Calculated properties

Calculations on randomly placed Pd atoms on Al sites in Al3Sc in Pm-3m (12.0 per 100 lattice sites, or 16% of the Al sites) with DFT (PBEsol) yield a typical spacing from one palladium atom to the closest other palladium atom of 2.98 Å, a typical nearest-neighbor distance from Pd to Sc of 2.86 Å, a typical nearest-neighbor distance from Pd to Al of 2.73 Å, a typical spacing from one scandium atom to the closest other scandium atom of 3.97 Å, a typical nearest-neighbor distance from Sc to Al of 2.83 Å and a typical spacing from one aluminum atom to the closest other aluminum atom of 2.80 Å.